With LAK on r2SCAN+rVV10 geometries, we obtain for the 2H polytype of MoS2 (P63/mmc) with selenium replacing 6.25% of the sulfur (2.3×10²¹ dopant atoms per cm³) (layered bulk, periodic dopants (q = 0), undoped r2SCAN+rVV10 cell, w/o SOC) (remark: not checked against measurements) a number of free carriers per dopant atom in the host bands of 0.00.
Calculations on the reaction Rh(hfac)(CO)2(g) + NH3(g) → Rh(s) + 2 CF3CHO(g) + HCN(g) + 2 CO(g) + 1/2 H2(g) (hfac: hexafluoroacetylacetonate) with ωB97M-V with measured sublimation enthalpies (remark: this method missed its lab check) yield a 298 K reaction enthalpy of 2.65 eV.
Calculations on gaseous SiF2I (name: difluoroiodosilyl radical) with G0W0@ωB97X-D3(BJ)//ωB97X-D3(BJ) (remark: not checked against measurements) yield an ionization energy of occupied level 1, counted from the highest, degenerate levels grouped of 9.5 eV, an ionization energy of occupied level 2, counted from the highest, degenerate levels grouped of 10.7 eV, an ionization energy of occupied level 3, counted from the highest, degenerate levels grouped of 10.9 eV, an ionization energy of occupied level 4, counted from the highest, degenerate levels grouped of 13.1 eV, an ionization energy of occupied level 5, counted from the highest, degenerate levels grouped of 13.8 eV and an ionization energy of occupied level 6, counted from the highest, degenerate levels grouped of 16.0 eV.
With r²SCAN, we obtain for an O atom (bonded to 2 Ga and 1 Zn; 3.13 Å from the defect) at an O vacancy holding one H (charge -1; as H on metal; the missing O was bonded to 1 Ga and 3 Zn; nearest metals Zn at 1.7 Å, Ga at 1.8 Å, Zn at 2.1 Å, Zn at 2.1 Å and Ga at 3.4 Å) in amorphous In-Ga-Zn-O (In:Ga:Zn = 1:3:6) (remark: not checked against measurements; a learned potential made the glass; it may ionize in a larger cell; metals trap two of the electrons, and in HSE06 such forms are almost never as stable as charge +1; without the cell's charged background, about 0.2 eV higher per unit of positive charge; with the core hole its sign may differ) an O 1s BE shift (initial state only) vs. mean O BE of the defect-free film of 0.14 eV and an initial-state chemical shift of the O 1s XPS binding energy from the same atom's defect-free value of -0.31 eV.
Calculations on an ordered monolayer of the thiol C12H26S (R-SH → RS* + ½ H2, R = dodecyl) on pristine (110) face of NiAl with r2SCAN+rVV10 on rev-vdW-DF2 geometries (remark: not checked against measurements; a small difference, which magnifies errors) yield a reaction energy per additional molecule as coverage goes from 3.46 to 4.33 nm⁻² (negative if favourable) of -1.8 eV.
With PBEsol, we obtain for the Σ59 (553)[1-10] symmetric tilt grain boundary in rock-salt TiN (remark: not checked against measurements) a σ_GB (grain boundary energy) of 2.539 J/m².
Calculations on the reaction Zr-O-H* + SiMe3(NMe2) → Zr-O-SiMe3* + HNMe2 (next cycle's ligand exchange; following O-H* + ZrCl4 → O-ZrCl3* + HCl and then O-ZrCl3* + H2O → O-ZrCl2(OH)* + HCl and then O-ZrCl2(OH)* + H2O → O-ZrCl(OH)2* + HCl and then O-ZrCl(OH)2* + H2O → O-Zr(OH)3* + HCl; the grafted Zr is bonded to one O and one OH of the surface) on (101) surface of α-cristobalite SiO2 with 4.9 Q³ silanols per nm² (A_cell = 1.63 nm²) with rev-vdW-DF2//r2SCAN+rVV10 (remark: not checked against measurements) yield an E(pre-reaction complex) − E(surface) − E(gas-phase reactant) of -0.85 eV, an energy of reaction ΔE_r (reactants and products both separated) of -0.90 eV, a final-state energy with the by-product desorbed, referenced to the isolated reactants (best site found) of -1.00 eV, a ΔE_rxn from separated reactants to products still adsorbed on the surface of -1.25 eV and a volatile by-product desorption energy of 0.35 eV.
Calculations on an ordered monolayer of the thiol C10H5F17S (R-SH → RS* + H*, R = 1H,1H,2H,2H-perfluorodecyl, H* on a surface anion) on uncoated rutile-phase SnO2(110) (2-molecule cell, 1.86 molecules/nm²) with rev-vdW-DF2 (remark: sensitive to the slab's thickness) yield a gauche defect count of the molecular tails of 0 per cell, a mean molecule–substrate bond count of 1 per molecule and a mean S_ads–Sn_surf bond length of 2.51 Å.